Computed values

Q: What does r2SCAN+rVV10 give for a free-standing (101) slab of polar orthorhombic (Pca21) ZrO$_{2}$ with 8 cation layers (polar axis [001], H$_{2}$O-covered surfaces (5 H$_{2}$O/37 Å² each)) (remark: not checked against measurements; it may have no barrier to the lower form; only metastable)?
A: The ECN of cation layer 1 from the P+ surface is 6.5, the ECN of cation layer 2 from the P+ surface is 6.5, the ECN of cation layer 3 from the P+ surface is 6.6, the ECN of cation layer 4 from the P+ surface is 6.4, the ECN of cation layer 5 from the P+ surface is 6.5 and the ECN of cation layer 6 from the P+ surface is 6.4.

Task: estimate the LAK + defect scattering theory result for Ni substituting for Al in Ru$_{2}$Al$_{3}$ in #139 (aluminum site, Wyckoff 2a) (remark: not checked against measurements).
Answer: direction-averaged residual resistivity per atomic percent in the dilute limit 52.1 μΩ cm per at.%

Task: estimate the r2SCAN meta-GGA result for an O atom (bonded to 2 In, 1 Ga and 1 Zn; 2.60 Å from the defect) at interstitial H (charge -1; as a hydroxyl; nearest metals Zn at 2.4 Å, Ga at 2.4 Å, Ga at 2.5 Å, Ga at 2.6 Å and In at 2.7 Å) in amorphous InGaZnO$_{4}$ with a low mass density of 5.53 g cm⁻³ (remark: not checked against measurements; a learned potential made the glass; metals trap two of the electrons, and in HSE06 such forms are almost never as stable as charge +1; includes a lasting rearrangement of the glass; without the cell's charged background, about 0.2 eV higher per unit of positive charge; with the core hole its sign may differ).
Answer: O 1s XPS binding energy shift (initial-state approximation) referenced to the mean of all O sites in the defect-free film -0.08 eV and defect-induced initial-state shift in the O 1s binding energy of the same atom -0.48 eV

Q: What does RPBE//r2SCAN+rVV10 give for the reaction Ni* + 2 Cl* + 2 CNCH3(g) → Ni vacancy + NiCl2(CNCH3)2(g) at a top Ni atom (originally bonded to 5 Cl) on NiCl2(10-14) (1.44 nm² cell) (remark: not checked against measurements; another spin state is close in energy)?
A: The energy change of the overall reaction per etched atom is -0.99 eV.

Q: What does ωB97M-V//ωB97X-D3(BJ) give for the gas-phase dissociation GeClI2⁺ → GeI2 + Cl⁺ (remark: not checked against measurements)?
A: The energy change on dissociation at 0 K is 7.31 eV.

Task: estimate the PBEsol on r2SCAN geometries result for Ti substituting for Si in MoSi$_{2}$ (moly disilicide) in #139 (remark: not checked against measurements; may not be converged with the cell's size).
Answer: solution energy of Ti relative to bulk Ti and bulk Si 1.12 eV

Task: estimate the rev-vdW-DF2 result for the elementary step CH$_{3}$C(O)N* + * → CH$_{3}$CN* + O* on Cu(111) (remark: this method missed its lab check).
Answer: intrinsic activation energy of the surface step, from the adsorbed reactant 1.12 eV

Q: What does a collision-limit estimate on ωB97M(2)//PBE0-D3(BJ) give for the gas-phase reaction ReBr5 → ReBr4 + Br (remark: not checked against measurements; a ground state's spin is unsure)?
A: The upper-bound log10 k(p→∞) at 200 °C, with k in s⁻¹ is -5.5, the upper-bound log10 k(p→∞) at 300 °C, with k in s⁻¹ is -1.6 and the upper-bound log10 k(p→∞) at 400 °C, with k in s⁻¹ is 1.2.

Task: estimate the harmonic transition-state theory on RPBE//rev-vdW-DF2 result for H atom transfer from adsorbed Si$_{3}$H$_{8}$ to the Si-terminated Mo$_{3}$Si(110) surface, leaving SiH$_{3}$SiHSiH$_{3}$* (remark: it probably has a faster way to split).
Answer: log10 k$_{f}$(200 °C) in s⁻¹ 7.9, log10 k$_{f}$(300 °C) in s⁻¹ 8.9, log10 k$_{f}$(400 °C) in s⁻¹ 9.6 and base-10 logarithm of the reactive sticking coefficient at 300 °C -2.1

Task: estimate the r2SCAN ΔSCF on r2SCAN+rVV10 geometries result for a Cl atom (in Cl3Ti; bonded to Ti, and to Ru of the surface; one of 2 alike) of the adsorbed product of the step TiCl4 → TiCl3* + Cl* on clean Ru(0001) surface (adsorbate coverage of 0.99 per nm²) (remark: not checked against measurements; the product may have lower forms).
Answer: Cl 2p3/2 binding energy plus the adsorbate-free surface's work function minus the 2p3/2 binding energy of Cl bonded to Ti in gaseous TiCl$_{4}$ -2.25 eV, initial-state contribution to the chlorine 2p3/2 chemical shift from chlorine bonded to titanium in TiCl$_{4}$ vapour, corrected by adding the adsorbate-free substrate's work function 0.16 eV and Cl 2p3/2 final-state shift (screening part only) vs. Ti-bonded Cl in TiCl$_{4}$(g), after adding the adsorbate-free surface work function -2.41 eV

Task: estimate the harmonic transition-state theory on rev-vdW-DF2 result for TaI$_{5}$* + SiCl$_{3}$* → TaI$_{4}$* + SiCl$_{3}$I* on TaSi$_{2}$(10$\bar{1}$2) (Si termination) (remark: this method missed its lab check on barriers; the barrier may be far too high, as the path may not begin at the reactant's lowest pose; only an estimate, as no saddle converged; further bonds break past the saddle).
Answer: base-10 logarithm of the per-site forward rate constant in s⁻¹ at 200 °C and unit coverages 3.3, base-10 logarithm of the per-site forward rate constant in s⁻¹ at 300 °C and unit coverages 4.9, base-10 logarithm of the per-site forward rate constant in s⁻¹ at 400 °C and unit coverages 6.0 and common logarithm of the rate constant of the back reaction in s⁻¹ per site, at 300 °C and unit coverages 5.8

Task: estimate the rev-vdW-DF2 result for the band of the bend of SiH bonded to three Ge (mixed with the bend of SiH bonded to two Ge and Si; 2 modes per cell) at the reacting site before the step Si-H* + Hf(NMe2)4 → Si-Hf(NMe2)3* + HNMe2 on H-passivated Si$_{0.5}$Ge$_{0.5}$(100)-2×1 surface with one H atom per dimer atom (in-plane cell area of 1.2 nm²) (remark: not checked against measurements; one random arrangement of the alloy).
Answer: I$_{IR}$ per cell (E ⊥ surface) 0.1 km/mol

Q: What does HSE06 hybrid DFT give for a substitutional fluorine impurity (F_O) in an amorphous oxide of Ga and Zn in the atomic ratio 1:2 (O site originally coordinated by Ga (1.92 Å) and three Zn (1.96, 1.99, 2.09 Å), E$_{F}$ at the CBM, referenced to ½F$_{2}$ and ½O$_{2}$) (remark: a learned potential made the glass; not checked against measurements; one site in one model; includes a lasting rearrangement of the glass)?
A: The defect formation energy E^f[X^q] for q = +1 is -0.65 eV.

Task: estimate the RPBE on rescaled r2SCAN geometries result for C trapped at a vacancy of Ti in Ti2N in P42/mnm (C next to 6 Ti and 1 N) (remark: not checked against measurements; the lowest interstitial has a host atom off its site, which may take a high barrier to reach; in the undisturbed crystal it would dissolve less, bind to vacancies much more strongly and perhaps move faster).
Answer: interstitial C–vacancy binding energy without zero-point correction (positive = attractive) 0.15 eV and trapping energy of interstitial carbon at the vacancy (positive if trapping is favourable, including r2SCAN zero-point energy) 0.15 eV

Task: estimate the HSE06 hybrid DFT result for La-substituted wurtzite GaN (4.17% cation-site substitution) (zero stress, one Ga$_{46}$La$_{2}$N$_{48}$ special quasirandom structure (SQS), single-domain) (remark: not checked against measurements).
Answer: C11 336 GPa, C12 130 GPa, C13 101 GPa, C33 366 GPa and C44 90 GPa

Q: What does scalar-relativistic r2SCAN give for the isolated neutral C–Zn diatomic system (vs. E$_{cm}$, classical scattering on the repulsive part of V(r), lowest state found) (remark: not checked against measurements)?
A: The diffusion cross section at 100 eV is 2.02 Å², the diffusion cross section at 300 eV is 1.12 Å², the diffusion cross section at 1000 eV is 0.533 Å² and the diffusion cross section at 3000 eV is 0.220 Å².